tetragonal BaO6PbRu2 in I-42m, #121 by r2SCAN (remark: doubtful: it includes the strain energy of another functional's geometry) -> formation energy -1.58 eV per atom
Zn2Cl3Br in P3m1 by GW (G₀W₀@PBE) -> calculated smallest direct gap 4.929 eV
Cd4ZnSe5 in Imm2 by PBE -> mean electron effective mass 0.06 electron masses
FeNi2TeO6 in R3 by PET-OMat-S (machine-learned potential) (remark: not the ground state) -> bulk modulus 151 GPa
FePd in Pm-3m by PBE (remark: not the ground state; without LO-TO splitting) -> highest zone-center phonon frequency 170 cm⁻¹
trigonal ordered Ge0.25Si0.75 in P3m1, #156, pressure: 1 GPa by GFN1-xTB (tight binding) -> hole mass (harmonic mean over directions) 0.321 m_e
hexagonal LaTm in P-6m2, #187 by PBE -> lattice constant a 3.733 Å, lattice constant c 5.977 Å, density 7.088 g/cm³, mean distance to the nearest neighbour 3.685 Å, shortest distance from La to its first shell of neighbours 3.685 Å, longest distance from La to its first shell of neighbours 3.733 Å
cubic Sn3Sr in Pm-3m, #221 by PBEsol -> volume 27.3 Å³ per atom
rhombohedral CrKSe2 in R3m, #160 by PBEsol -> volume 22.8 Å³ per atom
Pt2CuAl in P4/mmm, -0.5% biaxial strain in the (100) plane by PET-MAD-S 1.6 (machine-learned potential) -> volume 13.8 Å³ per atom
rhombohedral Co3Li4O8Ta in R-3m, #166 by LAK -> net magnetic moment 0.62 μB per atom
RhAuPb4 in I422 by PBE -> density of states within about 0.2 eV of the Fermi level 0.513 states/eV per atom
trigonal InN3ScY in P-3m1, #164, P-3m1 ordering, 33% unlike pairs by PBE -> formation energy -1.08 eV per atom
hexagonal AlAs4B4Ga3N4 in P-6m2, #187 by PBE+D3(BJ) -> formation energy 0.09 eV per atom
Sn2S3Se in P3m1 by rVV10 -> volume 24.2 Å³ per atom
Si4GeSn3 in Cm, +2% uniaxial strain along [100] by PET-MAD-S 1.6 (machine-learned potential) -> volume 25.9 Å³ per atom
orthorhombic GaS2SbTe in Imm2, #44 by LDA (remark: doubtful: it includes the strain energy of another functional's geometry) -> formation energy -0.19 eV per atom
Mo3Ru6Co in P3m1 by r2SCAN -> density of states within about 0.2 eV of the Fermi level 0.893 states/eV per atom, spin polarisation near the Fermi level -0.69 %, largest spin moment on one atom 1.823 μB
MoAsF in R3m by r2SCAN -> mean electron effective mass 0.83 electron masses
β-Si3N4 in P63/m by PBEsol -> lowest optical phonon at the zone centre (negative if imaginary) 174.2 cm⁻¹
In2AsP in P-4m2 by GW (G₀W₀@PBE) -> calculated band gap 0.60 eV
K3Ta2NbO9 in P4/mmm, +2% biaxial strain in the (110) plane, other dimensions held by AM05 -> calculated smallest direct gap 2.107 eV
rhombohedral Pb6Se7Zn in R-3m, #166, uniaxially strained by +3.6% along [0001] by PBEsol -> mean transverse strain -1.337 %
tetragonal AsCdPd5 in P4/mmm, #123, uniaxially strained by -2.25% along [001] by PBE -> density of states within about 0.2 eV of the Fermi level 0.366 states/eV per atom, energy relative to the unstrained cell 2.941 meV/atom, uniaxial stress, positive in tension -2.672 GPa